Simulation summary

Calculations on Sc on C's site in C (Fd-3m) (in its lowest form at each charge) with DD-r²SCAN yield a relaxation volume (charge 0) of 13.0 Å³, a slope of the formation energy with tensile biaxial strain in the (001) plane (charge 0, minimum over orientations) of -723 meV/%, a slope of the formation energy with tensile biaxial strain in the (001) plane (charge 0, maximum over orientations) of -655 meV/%, a slope of the formation energy with tensile strain under uniaxial stress along [110] (charge 0, minimum over orientations) of -498 meV/% and a slope of the formation energy with tensile strain under uniaxial stress along [110] (charge 0, maximum over orientations) of -218 meV/%.
Calculations on gaseous GeCl3(NEt2) with PBE0-D3(BJ) yield a shortest Ge-Cl distance (centre to ligand) of 2.125 Å, a longest Ge-Cl distance (centre to ligand) of 2.147 Å, a Ge-N distance (centre to ligand) of 1.794 Å, an intrinsic atomic orbital charge on the central Ge of 1.10 e and a Bader charge on the central Ge of 2.03 e.
Calculations on a regular Si-Si bond with added H (charge +1; 1.2 Å into the Si from the interface; nearest its centre are H at 0.1 Å, Si at 1.7 Å and Si at 1.7 Å) in a stack of SiO2/Si(001) system with nitrogen incorporation with PBEsol on HSE06 geometries (remark: atoms' shifts narrowly missed their lab check; one small model of the interface) yield an initial-state Si 2p binding-energy shift caused by the defect (one atom 4.1 Å from the defect's centre) of 0.33 eV, an initial-state O 1s binding-energy shift caused by the defect (one atom 4.4 Å from the defect's centre) of 0.37 eV, an initial-state Si 2p binding-energy shift caused by the defect (one atom 5.0 Å from the defect's centre) of 0.31 eV and an initial-state Si 2p binding-energy shift caused by the defect (one atom 5.5 Å from the defect's centre) of 0.40 eV.
With r2SCAN meta-GGA, we obtain for Li_i at the In core of the Lomer edge dislocation in cubic InP (F-43m) (Burgers vector 1/2⟨110⟩, line along ⟨110⟩, glide plane (001), core structure: 5/7 ring, one defect per 16.7 Å of line) (remark: this method missed its lab check in Si; includes the potential of a charged line, which depends on the cell; the crystal between the cell's cores is strongly sheared) a binding energy to the dislocation (positive if they attract, charge +1) of 0.47 eV.
Calculations on an isolated Kr⁰–Bi⁰ atom pair (lowest-energy spin-unrestricted solution found) with scalar-relativistic r²SCAN yield a net number of unpaired spins (3.75 Å apart) of 3.
Calculations on wurtzite ZnO doped with 25% Be on the cation sites (0 GPa, Zn36Be12O48 quasirandom supercell, single configuration, one polar domain) with DFT-LDA (remark: the same calculation in r2SCAN+rVV10 missed its lab check; functionals disagree widely) yield a piezoelectric constant d33 of 8.0 pm/V and a piezoelectric constant d33,f of a clamped film (along c) of 4.31 pm/V.
With RPBE//rev-vdW-DF2, we obtain for CCCC_ads on rhodium (211) (remark: the same calculation in rev-vdW-DF2 missed its lab check) a formation energy (against CH4(g) and H2(g)) of 7.12 eV.
With optB88-vdW//rev-vdW-DF2, we obtain for the reaction Al(C2H5)3* + IrCl(CO)3* → Al(C2H5)3Cl* + Ir(CO)3* on Al/Ir-terminated IrAl(110) (remark: this method puts whole depositions too far uphill; a bond is so stretched that an adsorbate may be little more than its pieces) a reaction energy (each species adsorbed separately) of -0.34 eV.
Calculations on a molybdenum substitutional (MoRu) in hexagonal Ru (P63/mmc) with r²SCAN + defect scattering theory yield a residual resistivity in the dilute limit (averaged over directions) of 1.25 μΩ cm per at.%, a residual resistivity in the dilute limit (along a) of 1.34 μΩ cm per at.% and a residual resistivity in the dilute limit (along c) of 1.07 μΩ cm per at.%.
With LAK on r²SCAN geometries, we obtain for a Zn atom (bonded to 4 O; to 5 O without the defect; 3.06 Å from the defect) at an O vacancy (charge +2; the missing O was bonded to 2 In and 1 Ga; nearest metals Ga at 2.4 Å, In at 2.5 Å, In at 2.5 Å, Ga at 3.0 Å and Zn at 3.1 Å) in non-crystalline InGaZnO4 (remark: such values missed their lab check; a learned potential made the glass) a quadrupole coupling C_Q of ⁶⁷Zn of 31.3 MHz.
With PBE0-D3(BJ)//ωB97X-D3(BJ), we obtain for the gas-phase dissociative ionization e⁻ + WF5(NHtBu) → WF5⁺ + NHtBu + 2 e⁻ (remark: not checked against measurements) a thermochemical threshold energy at 0 K of 12.23 eV.
Calculations on methoxo(methyl)bis(methylcyclopentadienyl)hafnium adsorbed on a full inhibitor layer of (dimethylamino)trimethylsilane (bound by SiMe3(NMe2) + H* → SiC3H9* + C2H7N; 2.5 per nm²), less one molecule per cell, on amorphous HfO2 with 6.7 OH per nm² (1.19 nm² cell) with optB88-vdW//r²SCAN+rVV10 (remark: not checked against measurements; one patch of a glass that a learned potential made) yield a molecular adsorption energy (negative if bound) of -1.42 eV.
Calculations on the recoil ejection of CuCl from the surface of pristine Cu(111) after an uptake of 4.6 Cl atoms nm⁻² (kick along the outward normal to the group CuCl as a whole with ligands that it shared with its neighbours, which has 9 Cu-Cu and 2 Cl-Cu bonds to the surface and whose Cu lies 1.82 Å below the highest atom, 0.66 nm² cell at 0 K, one trajectory after a recoil of 5.135 eV) with r²SCAN molecular dynamics yield a rise of the CuCl (at 16.71 fs) of 0.520 Å, a rise of the CuCl (at 34.4 fs) of 1.02 Å, a rise of the CuCl (at 56.17 fs) of 1.57 Å, a rise of the CuCl (at 79.01 fs) of 2.06 Å, a rise of the CuCl (at 106.93 fs) of 2.55 Å and a rise of the CuCl (at 142.66 fs) of 3.05 Å.
Calculations on the reaction Ru(dmbd)(CO)3 → C9H9O3Ru* + H* (by C-H scission; Ru(dmbd)(CO)3 = tricarbonyl(2,3-dimethylbutadiene)ruthenium) on amorphous WO3, OH coverage 4.1 nm⁻² (native WOx model) (1.46 nm² slab cell, gas phase at 10 Pa) with transition-state theory on HSE06-D3(BJ)//r²SCAN+rVV10 (remark: r2SCAN+rVV10 missed its lab check on sticking probabilities; one patch of a glass that a learned potential made; the product can fall back, so it assumes a further step that takes 1 s; with estimated vibrations) yield a log10 of the net rate per site in s⁻¹, ignoring competing reactions (150 °C) of -24.7, a log10 of the net rate per site in s⁻¹, ignoring competing reactions (250 °C) of -22.9, a log10 of the net rate per site in s⁻¹, ignoring competing reactions (350 °C) of -21.7 and a log10 of the net rate per site in s⁻¹, ignoring competing reactions (450 °C) of -20.7.
Calculations on thermal Mo ALD on Mo(321) with molybdocene dihydride pulsed first and H2 second (doses: 10 Pa for 2 s then 100 Pa for 10 s, with 5 s purges) with a mean-field microkinetic model on RPBE//rev-vdW-DF2 (worse than guessing on published processes) (remark: this model missed its lab check; every site acts as a step edge in the model; the precursor already loosens a ligand as it lands; the model has no sink for the precursor's carbon, so any that stays limits growth; saturation is unsure, as dense layers rebuild the surface; no growth of Mo; that may be false, as this functional puts deposition too far uphill) yield a net Mo growth per cycle (100 °C) of 0.00 atoms/nm².
Calculations on the asymmetric 73° grain boundary (1 0 -1)/(2 -1 -9) in D023 Al3Zr with r²SCAN + Landauer transport (remark: this method missed its lab check on pure metals' clean boundaries; may not be converged) yield a specific resistance of 3.16 fΩ m², a mean electron reflection probability (incident from the (1 0 -1) grain) of 59.2 %, a mean electron reflection probability (incident from the (2 -1 -9) grain) of 52.7 % and a Landauer conductance per area of 0.1771 ×10¹⁵ S/m².
With LAK on r²SCAN+rVV10 geometries, we obtain for W-site-doped 2H-WS2 (P63/mmc) with an atomic ratio Nb/(W + Nb) of 2% (3.7×10²⁰ cm⁻³) (bulk layered structure, periodically repeated neutral impurities, r2SCAN+rVV10 lattice of the pure host, spin-orbit coupling not included) (remark: not checked against measurements) an energy of the conduction valley at 0.25 of the way from K to H relative to the band edge (undoped host) of 0.163 eV and a change on doping in the energy of the conduction valley at 0.25 of the way from K to H relative to the band edge of 0.009 eV.
With r²SCAN + a Boltzmann size-effect model, we obtain for NiAs-type AuSn ((11-20) surface orientation, in-plane transport direction orthogonal to [0001], no grain boundaries, purely diffuse surface scattering) (remark: not checked against measurements; its bulk resistivity comes from a calculation that missed its lab check) a thin-film resistivity at 295 K (5 nm thick) of 21.8 μΩ cm, a thin-film resistivity at 295 K (10 nm thick) of 16.4 μΩ cm and a thin-film resistivity at 295 K (20 nm thick) of 13.5 μΩ cm.
Calculations on the gas-phase electron-impact dissociative ionization WF3(NH2) + e⁻ → NH2⁺ + WF3 + 2e⁻ with r²SCAN-D4//ωB97X-D3(BJ) (remark: not checked against measurements; a ground state's spin is unsure) yield a thermochemical threshold energy at 0 K of 14.78 eV.
Calculations on the reaction Si-H + NH3 → Si-NH2 + H2 of one molecule with one Si-H bond in a-SiCN:H with 39 at.% H (modeled as Si36N22C28H54) (at one 1.5 Å bond picked for a low transition state, with the attacked Si bonded to 2 H, 1 N and 1 C, and the leaving H to 1 Si, in the product) with r²SCAN+rVV10 (remark: the glass is a bond-switching model) yield a distance from the attacked Si to the molecule's N of 1.74 Å.
Calculations on nitrogen incorporated on the oxygen sublattice (NO) in α-quartz O2Si (net spin moment: 2 μB for charge +1, 1 μB for charge 0) with r2SCAN meta-GGA (remark: this method missed its lab check) yield a transition level above valence band (+1/0) of 0.53 eV and a transition level below conduction band (+1/0) of 6.08 eV.
With r²SCAN-D4/SMD//B3LYP-D4, we obtain for the breaking of the Si-O bond in a cluster model of SiO2, Si(OSiH3)(OH)F-OSiH3, on reaction with OH⁻ in the aqueous phase (3 extra explicit H2O, [etchant] = 1 M, associative pathway) (remark: this method missed its lab check) a Gibbs energy barrier at 25 °C (largest rise from the reactants or any minimum reached first) of 53.4 kJ/mol and a log10 of the Eyring rate per bond in s⁻¹ (25 °C, 1 mol/L of etchant) of 3.4.
With HSE06//r²SCAN+rVV10, we obtain for initially bare bixbyite Y2O3(111), after adsorbing 1.5 HCl per nm² (1.94 nm² cell) a highest occupied level of the slab's upper half (relative to vacuum) of -6.87 eV and a lowest unoccupied level of the slab's upper half (relative to vacuum) of -1.53 eV.
With HSE06 on r²SCAN+rVV10 geometries, we obtain for rutile-type TiO2 with 2 Y on the Ti sublattice and 2 Cl on the O sublattice per 8-formula-unit cell (lowest arrangement found, stress-free, space group Imma) (remark: not checked against measurements) a computed band gap of 3.59 eV.
With r2SCAN meta-GGA, we obtain for a freestanding 3.08-nm-thick (10-10)-oriented thin film of hexagonal MoP (P-6m2) (thickness: 22 atomic layers, surfaces: nonequivalent, top termination: P) a density of states at the Fermi level of 0.436 states/(eV atom).
With DFT-LDA, we obtain for wurtzite Al0.83Sc0.17N with Y on 12.5% of the cation sites (stress-free, one quasi-random Al34Sc8Y6N48 cell, uniform polarization reversal through the layered hexagonal structure) (remark: not checked against measurements) a switching barrier of 101.1 meV per formula unit and an energy of the reversed state relative to the start, with the dopants left in place of -0.6 meV per formula unit.
Calculations on the gas-phase reaction Al(CH3)BrCl → Al(CH3)Cl + Br with r²SCAN-D4//PBE0-D3(BJ) (remark: not checked against measurements) yield a reaction enthalpy at 298 K of 420.5 kJ/mol.
With CCSD(T)//ωB97X-D3(BJ), we obtain for the gas-phase dissociative ionization e⁻ + HfMeCl3 → HfCl3⁺ + CH3 + 2 e⁻ (remark: not checked against measurements) a thermochemical threshold energy at 0 K of 11.14 eV.
Calculations on an isolated Ga⁰–Y⁰ atom pair (in the lowest electronic state located) with scalar-relativistic r²SCAN yield a highest occupied orbital energy (0.7 Å apart) of -3.53 eV, a highest occupied orbital energy (0.8 Å apart) of -3.21 eV, a highest occupied orbital energy (0.9 Å apart) of -3.02 eV, a highest occupied orbital energy (1 Å apart) of -3.79 eV, a highest occupied orbital energy (1.1 Å apart) of -3.78 eV and a highest occupied orbital energy (1.2 Å apart) of -3.74 eV.
With r²SCAN-D4//ωB97X-D3(BJ), we obtain for the gas-phase dissociative electron attachment e⁻ + Rh(hfac)(C2H4)2 → Rh(hfac)(C2H4)⁻ + C2H4 (hfac: hexafluoroacetylacetonato) (remark: not checked against measurements) a thermochemical threshold energy at 0 K of -0.03 eV.
Calculations on a free-standing (100) slab of polar orthorhombic (Pca21) Hf0.5Zr0.5O2 with 8 cation layers (polar c axis, alternating Hf/Zr planes, 2 × (O → 2 F) per 26 Å² surface cell on each side) with one-shot HSE06 on r²SCAN+rVV10 orbitals and geometries (remark: not checked against measurements) yield a surface energy (mean of both faces, relative to the crystal and free HF and H2O at 0 K) of -1.09 J/m², an energy relative to the bulk monoclinic (P21/c) phase and free HF and H2O at 0 K of -150.6 meV per cation, an energy of the crystal that it was cut from relative to the bulk monoclinic (P21/c) phase of 66.1 meV per cation, an energy change from the bare film (per O replaced by 2 F, taking up HF and giving off H2O, negative if favorable) of -2.027 eV and a change in ionisation energy from the bare film (from the bulk band edge, mean of both faces) of 1.51 eV.
With HSE06 hybrid DFT, we obtain for an interstitial O2 molecule in amorphous In-Ga-Zn oxide (In:Ga:Zn = 10:1:1) (at a site beside a void where it rests at charge 0 as a triplet O2 molecule, with O bonded to In at 2.64 Å, and O bonded to no metal, Fermi level at the conduction band minimum, against O2 gas) (remark: a learned potential made the glass; not checked against measurements, and a related check on crystals missed; without dispersion; one site in one model; includes a lasting rearrangement of the glass) a formation energy (charge -2) of 0.39 eV.